| crystal | space group | system | functional | remark | result |
|---|---|---|---|---|---|
| Li₅SbO | F4̄3m, No. 216 | - | DFT (PBEsol) | - | lowest optical phonon at the zone centre (negative if imaginary) -72.50 cm⁻¹ |
| FePd6Ag | P4/mmm | - | PET-OMat-S (machine-learned potential) | - | lowest optical phonon at the zone centre (negative if imaginary) 97.83 cm⁻¹ |
| K₂PbAs₂ | Ibam, No. 72 | - | PET-OMAD-S (machine-learned potential) | - | lowest optical phonon at the zone centre (negative if imaginary) 30.73 cm⁻¹ |
| Mg₂ZnO₃ | P3̄m1, No. 164 | -0.5% axial strain in the [0001] direction | r2SCAN meta-GGA | - | lowest optical phonon at the zone centre (negative if imaginary) 144.4 cm⁻¹; mean electronic relative permittivity 3.453; long-wavelength refractive index (mean over directions) 1.858; birefringence (extraordinary less ordinary index) -0.022 |
| NaLuS2 | R-3m | +1.2% shear strain between [1-100] and [11-20] | r2SCAN meta-GGA | - | lowest optical phonon at the zone centre (negative if imaginary) 120.8 cm⁻¹ |
| HfZrS₄ | P3̄m1, No. 164 | biaxial ε∥ = +4.5%, (0001) plane | SevenNet-l3i5+D3(BJ) (machine-learned potential) | - | lowest optical phonon at the zone centre (negative if imaginary) 29.62 cm⁻¹ |
| SnSi₃C₄ | P4̄3m, No. 215 | +1% axial strain in the [111] direction | PET-MAD-S 1.6 (machine-learned potential) | - | lowest optical phonon at the zone centre (negative if imaginary) 231.6 cm⁻¹ |
| Si₃Ge₂Sn | P3m1, No. 156 | biaxial ε∥ = +1%, (0001) plane | DFT (PBEsol) | - | lowest optical phonon at the zone centre (negative if imaginary) 53.66 cm⁻¹ |
| GaAlN₂ | R3̄m, No. 166 | - | DFT (PBEsol) | - | lowest optical phonon at the zone centre (negative if imaginary) 197.1 cm⁻¹ |
| InP | - | +2.4% axial strain in the [001] direction | rSCAN | - | lowest optical phonon at the zone centre (negative if imaginary) 292.7 cm⁻¹ |
| Sc₂Ge₂Te₅ | P3̄m1, No. 164 | - | rVV10 | - | lowest optical phonon at the zone centre (negative if imaginary) -28.01 cm⁻¹ |
| Li6SiTe | Pmmm | - | PET-MAD-S 1.6 (machine-learned potential) | - | lowest optical phonon at the zone centre (negative if imaginary) -74.86 cm⁻¹ |
| W₂MoN₃ | P6̄m2, No. 187 | biaxial ε∥ = -2%, (0001) plane | DFT (PBEsol) | - | lowest optical phonon at the zone centre (negative if imaginary) 92.89 cm⁻¹ |
| TiNiSi₂ | P4/mmm, No. 123 | - | MACE-MPA-0 (machine-learned potential) | - | lowest optical phonon at the zone centre (negative if imaginary) 156.3 cm⁻¹ |
| NaCs₃BrICl₂ | P4/mmm, No. 123 | - | PET-OMat-S (machine-learned potential) | - | lowest optical phonon at the zone centre (negative if imaginary) -107.7 cm⁻¹ |
| 4H-Ge | P6₃/mmc, No. 194 | - | SevenNet-0 (machine-learned potential) | - | lowest optical phonon at the zone centre (negative if imaginary) 34.97 cm⁻¹ |
| Pb₅Zr₃Sn₂O₁₅ | R3m, No. 160 | - | MACE-MPA-0 (machine-learned potential) | - | lowest optical phonon at the zone centre (negative if imaginary) -58.38 cm⁻¹ |
| SnGeSSe₃ | Pm, No. 6 | - | PET-MAD-S 1.6+D3(BJ) (machine-learned potential) | - | lowest optical phonon at the zone centre (negative if imaginary) 26.34 cm⁻¹ |
| Al3PAsSb | Imm2 | - | PET-OMAD-S+D3(BJ) (machine-learned potential) | - | lowest optical phonon at the zone centre (negative if imaginary) 67.25 cm⁻¹ |
| GeZnSnO₄ | Pmma, No. 51 | - | MACE-MPA-0 (machine-learned potential) | - | lowest optical phonon at the zone centre (negative if imaginary) -201.1 cm⁻¹ |
| LiSrP | P6̄2m, No. 189 | - | PET-OMat-S (machine-learned potential) | - | lowest optical phonon at the zone centre (negative if imaginary) 96.15 cm⁻¹ |
| HfSi3C3Sn | Cm | - | PET-OMat-S (machine-learned potential) | - | lowest optical phonon at the zone centre (negative if imaginary) 70.69 cm⁻¹ |
| SrAgMnAs₂ | I4̄m2, No. 119 | - | SevenNet-0 (machine-learned potential) | - | lowest optical phonon at the zone centre (negative if imaginary) 48.63 cm⁻¹ |
| GaInAsSb | R3m, No. 160 | +3% axial strain in the [0001] direction | SevenNet-0 (machine-learned potential) | - | lowest optical phonon at the zone centre (negative if imaginary) 49.74 cm⁻¹ |
| FeAlO3 | R32 | at 4 GPa | PET-OMat-S (machine-learned potential) | - | lowest optical phonon at the zone centre (negative if imaginary) 200.2 cm⁻¹ |
| GeSiO₄ | Cmmm, No. 65 | biaxial ε∥ = +1%, (001) plane | rigid-ion Morse (force field) | - | lowest optical phonon at the zone centre (negative if imaginary) 201.9 cm⁻¹ |
| ZnGeN₂ | P3m1, No. 156 | - | PET-OMat-S (machine-learned potential) | - | lowest optical phonon at the zone centre (negative if imaginary) 121.7 cm⁻¹ |
| Hf₃Zr₂S₁₀ | P3̄m1, No. 164 | - | MACE-MPA-0+D3(BJ) (machine-learned potential) | - | lowest optical phonon at the zone centre (negative if imaginary) 12.33 cm⁻¹ |
| WMoO6 | P21 | - | PET-MAD-S 1.6 (machine-learned potential) | doubtful: this method may have relaxed the cell to another structure than the given one | lowest optical phonon at the zone centre (negative if imaginary) 71.04 cm⁻¹ |
| Ba2FeNbO6 | P4/mmm | - | PET-OMat-S (machine-learned potential) | not the ground state | lowest optical phonon at the zone centre (negative if imaginary) -105.5 cm⁻¹ |
| MgZn₄O₅ | C2/m, No. 12 | biaxial ε∥ = -0.5%, (001) plane | r2SCAN meta-GGA | - | lowest optical phonon at the zone centre (negative if imaginary) 128.8 cm⁻¹; mean electronic relative permittivity 4.331; long-wavelength refractive index (mean over directions) 2.081 |
| In₇Sb₅As₂ | R3m, No. 160 | - | PET-OMAD-S (machine-learned potential) | - | lowest optical phonon at the zone centre (negative if imaginary) 20.52 cm⁻¹ |